Simulation summary

formula & case & method & remark & result \\
\hline
amorphous In-Zn-O with In:Zn = 1:2 & O atom (bonded to 1 In and 3 Zn at 1.93 to 2.18 Å), defect-free, melt-quenched sample 5 & LAK on r²SCAN geometries & such values missed their lab check; a learned potential made the glass & ¹⁷O NMR quadrupolar coupling parameter C_Q -2.69 MHz \\
amorphous In-Ga-Zn-O (In:Ga:Zn = 1:4:1) & O atom (bonded to 1 In, 1 Ga and 2 Zn at 1.81 to 2.27 Å), defect-free, melt-quenched sample 4 & LAK on r²SCAN geometries & such values missed their lab check; a learned potential made the glass & ¹⁷O NMR quadrupolar coupling parameter C_Q 3.62 MHz \\
amorphous In-Ga-Zn-O (In:Ga:Zn = 2:1:2) & O atom (bonded to 3 In; 3.30 Å from the defect) at interstitial H (charge -1; as H on metal; nearest metals Ga at 1.6 Å, Ga at 1.9 Å, Zn at 3.1 Å, In at 3.1 Å and Ga at 3.4 Å) & HSE06 on r²SCAN geometries & such values missed their lab check; a learned potential made the glass; usually not the lowest form at this charge; includes a lasting rearrangement of the glass & ¹⁷O NMR quadrupolar coupling parameter C_Q 4.14 MHz \\
amorphous In-Ga-Zn-O (In:Ga:Zn = 2:3:1) & O atom (bonded to 3 In and 1 Ga; 2.67 Å from the defect) at an O vacancy holding one H (charge +1; as H on metal; the missing O was bonded to 2 In and 2 Ga; nearest metals Ga at 1.9 Å, In at 2.3 Å, Ga at 2.5 Å, In at 2.8 Å and Ga at 3.6 Å) & HSE06 on r²SCAN geometries & such values missed their lab check; a learned potential made the glass & ¹⁷O NMR quadrupolar coupling parameter C_Q -1.79 MHz \\
amorphous Ga-Zn-O with Ga:Zn = 1:1 & O atom (bonded to 1 Ga and 2 Zn; 3.03 Å from the defect) at an O vacancy (charge +2; the missing O was bonded to 2 Ga and 1 Zn; nearest metals Ga at 2.0 Å, Ga at 2.1 Å, Zn at 2.5 Å, Ga at 3.3 Å and Ga at 3.4 Å) & LAK on r²SCAN geometries & such values missed their lab check; a learned potential made the glass; the sign means little, as η is near 1 & ¹⁷O NMR quadrupolar coupling parameter C_Q 3.92 MHz \\
amorphous In-Zn-O with In:Zn = 2:1 & O atom (bonded to 3 In; 3.76 Å from the defect) at an O vacancy holding one H (charge +1; as H on metal; the missing O was bonded to 3 In; nearest metals In at 2.0 Å, In at 2.3 Å, In at 2.4 Å, In at 3.1 Å and In at 3.2 Å) & LAK on r²SCAN geometries & such values missed their lab check; a learned potential made the glass; the structure isn't a minimum in HSE06 & ¹⁷O NMR quadrupolar coupling parameter C_Q 5.34 MHz \\
amorphous In-Ga-O with In:Ga = 1:5 & O atom (bonded to 1 In and 2 Ga; 3.32 Å from the defect) at interstitial H (charge +1; as a hydroxyl; nearest metals Ga at 2.5 Å, Ga at 2.6 Å, In at 2.7 Å, Ga at 3.2 Å and Ga at 3.4 Å) & LAK on r²SCAN geometries & such values missed their lab check; a learned potential made the glass; includes a lasting rearrangement of the glass & ¹⁷O NMR quadrupolar coupling parameter C_Q 4.36 MHz \\
amorphous In-Ga-Zn-O (In:Ga:Zn = 1:3:6) & O atom (bonded to 1 Ga and 3 Zn; 1.82 Å from the defect) at an O vacancy with one H 3.7 Å away (charge -1; as H on metal; the missing O was bonded to 1 Ga and 3 Zn; the metals nearest to the vacant site are Ga at 1.3 Å, Ga at 1.7 Å, Zn at 2.3 Å, Zn at 3.3 Å and Zn at 3.4 Å) & LAK on r²SCAN geometries & such values missed their lab check; a learned potential made the glass; metals trap two of the electrons, and in HSE06 such forms are almost never as stable as charge +1; the sign means little, as η is near 1 & ¹⁷O NMR quadrupolar coupling parameter C_Q 2.52 MHz \\
amorphous Ga2O3 & O atom (bonded to 3 Ga; 2.78 Å from the defect) at interstitial H (charge -1; as H on metal; nearest metals Ga at 1.6 Å, Ga at 1.8 Å, Ga at 2.8 Å, Ga at 2.9 Å and Ga at 3.0 Å) & LAK on r²SCAN geometries & such values missed their lab check; a learned potential made the glass; usually not the lowest form at this charge & ¹⁷O NMR quadrupolar coupling parameter C_Q 5.27 MHz \\
amorphous Ga-Zn-O with Ga:Zn = 5:1 & O atom (bonded to 3 Ga at 1.87 to 2.07 Å), defect-free, melt-quenched sample 6 & r²SCAN with semicore states & such values missed their lab check; a learned potential made the glass & ¹⁷O NMR quadrupolar coupling parameter C_Q 3.93 MHz \\
a-In₂O₃ & O atom (bonded to 4 In; 3.23 Å from the defect) at two interstitial H from a split H2 (charge 0; as one H on metal and a hydroxyl; the metals nearest to either H are In at 1.7 Å, In at 2.7 Å, In at 2.8 Å, In at 2.9 Å and In at 3.2 Å) & r2SCAN meta-GGA & such values missed their lab check; a learned potential made the glass; includes a lasting rearrangement of the glass & ¹⁷O NMR quadrupolar coupling parameter C_Q -2.47 MHz; quadrupole asymmetry parameter η 0.71 \\
amorphous In-Zn oxide (In:Zn = 1:3) & O atom (bonded to 2 In and 2 Zn; 3.87 Å from the defect) at interstitial H (charge +1; as a hydroxyl; nearest metals Zn at 2.2 Å, Zn at 2.5 Å, In at 2.7 Å, In at 2.8 Å and Zn at 2.8 Å) & r2SCAN meta-GGA & such values missed their lab check; a learned potential made the glass & ¹⁷O NMR quadrupolar coupling parameter C_Q 3.54 MHz; quadrupole asymmetry parameter η 0.59 \\
amorphous In-Ga-Zn-O (In:Ga:Zn = 2:1:3) & O atom (bonded to 3 In and 1 Zn; 3.32 Å from the defect) at an O vacancy (charge 0; the missing O was bonded to 2 In and 1 Zn; nearest metals In at 1.7 Å, In at 2.2 Å, Zn at 2.4 Å, In at 3.0 Å and In at 3.1 Å) & HSE06 on r²SCAN geometries & such values missed their lab check; a learned potential made the glass & ¹⁷O NMR quadrupolar coupling parameter C_Q -3.30 MHz \\
amorphous In-Ga-Zn-O (In:Ga:Zn = 3:2:1) & O atom (bonded to 2 In and 1 Ga at 1.89 to 2.15 Å), defect-free, melt-quenched sample 8 & LAK on r²SCAN geometries & such values missed their lab check; a learned potential made the glass & ¹⁷O NMR quadrupolar coupling parameter C_Q 4.06 MHz \\
amorphous In-Ga oxide (In:Ga = 1:2) & O atom (bonded to 1 In and 2 Ga; 2.96 Å from the defect) at an O vacancy (charge +2; the missing O was bonded to 1 In and 2 Ga; nearest metals Ga at 2.0 Å, Ga at 2.1 Å, In at 2.2 Å, Ga at 3.3 Å and Ga at 3.5 Å) & LAK on r²SCAN geometries & such values missed their lab check; a learned potential made the glass & ¹⁷O NMR quadrupolar coupling parameter C_Q 4.99 MHz \\
amorphous In-Ga-Zn-O (In:Ga:Zn = 4:1:1) & O atom (bonded to 4 In; 3.07 Å from the defect) at an O vacancy with one H 4.0 Å away (charge -1; as H on metal; the missing O was bonded to 4 In; the metals nearest to the vacant site are In at 1.7 Å, In at 1.9 Å, In at 2.0 Å, Zn at 3.7 Å and Ga at 3.8 Å) & HSE06 on r²SCAN geometries & such values missed their lab check; a learned potential made the glass; metals trap two of the electrons, and in HSE06 such forms are almost never as stable as charge +1 & ¹⁷O NMR quadrupolar coupling parameter C_Q 2.54 MHz \\
amorphous In-Ga-Zn-O (In:Ga:Zn = 1:2:1) & O atom (bonded to 1 In and 3 Zn; 3.56 Å from the defect) at interstitial H (charge -1; as H on metal; nearest metals Ga at 1.6 Å, Zn at 2.2 Å, Zn at 2.6 Å, Ga at 3.1 Å and Ga at 3.2 Å) & LAK on r²SCAN geometries & such values missed their lab check; a learned potential made the glass; usually not the lowest form at this charge; includes a lasting rearrangement of the glass & ¹⁷O NMR quadrupolar coupling parameter C_Q -2.07 MHz \\
amorphous In-Ga oxide (In:Ga = 1:1) & O atom (bonded to 2 In and 1 Ga; 2.68 Å from the defect) at an O vacancy holding one H (charge -1; as H on metal; the missing O was bonded to 1 In and 2 Ga; nearest metals Ga at 1.7 Å, In at 2.0 Å, Ga at 3.0 Å, Ga at 3.5 Å and Ga at 3.5 Å) & LAK on r²SCAN geometries & such values missed their lab check; a learned potential made the glass; it may ionize in a larger cell; metals trap two of the electrons, and in HSE06 such forms are almost never as stable as charge +1; includes a lasting rearrangement of the glass & ¹⁷O NMR quadrupolar coupling parameter C_Q 4.38 MHz \\
amorphous In-Ga-Zn-O (In:Ga:Zn = 10:1:1) & O atom (bonded to 2 In and 1 Ga at 1.86 to 2.10 Å), defect-free, melt-quenched sample 7 & LAK on r²SCAN geometries & such values missed their lab check; a learned potential made the glass & ¹⁷O NMR quadrupolar coupling parameter C_Q 4.96 MHz \\
amorphous Ga-Zn-O with Ga:Zn = 1:5 & O atom (bonded to 4 Zn at 1.93 to 1.99 Å), defect-free, melt-quenched sample 4 & LAK on r²SCAN geometries & such values missed their lab check; a learned potential made the glass & ¹⁷O NMR quadrupolar coupling parameter C_Q 1.17 MHz \\
amorphous InGaZnO4 (cooled at 3 K/ps) & O atom (bonded to 2 Ga and 2 Zn at 1.88 to 2.09 Å), defect-free, quenched sample 6 & LAK on r²SCAN geometries & such values missed their lab check; a learned potential made the glass & ¹⁷O NMR quadrupolar coupling parameter C_Q 1.72 MHz \\
amorphous In-Ga-Zn-O (In:Ga:Zn = 5:1:6) & O atom (bonded to 2 In and 2 Zn; 2.52 Å from the defect) at an O vacancy holding one H (charge -1; as H on metal; the missing O was bonded to 2 In and 2 Zn; nearest metals Zn at 1.8 Å, In at 1.9 Å, In at 1.9 Å, Zn at 2.5 Å and Zn at 3.1 Å) & LAK on r²SCAN geometries & such values missed their lab check; a learned potential made the glass; the structure isn't a minimum in HSE06; metals trap two of the electrons, and in HSE06 such forms are almost never as stable as charge +1 & ¹⁷O NMR quadrupolar coupling parameter C_Q 1.35 MHz \\
amorphous In-Zn-O with In:Zn = 5:1 & O atom (bonded to 4 In at 2.11 to 2.46 Å), defect-free, melt-quenched sample 3 & LAK on r²SCAN geometries & such values missed their lab check; a learned potential made the glass & ¹⁷O NMR quadrupolar coupling parameter C_Q 3.22 MHz \\
amorphous In-Ga-O with In:Ga = 2:1 & O atom (bonded to 3 In and 1 Ga at 1.85 to 2.40 Å), defect-free, melt-quenched sample 6 & LAK on r²SCAN geometries & such values missed their lab check; a learned potential made the glass & ¹⁷O NMR quadrupolar coupling parameter C_Q 2.09 MHz \\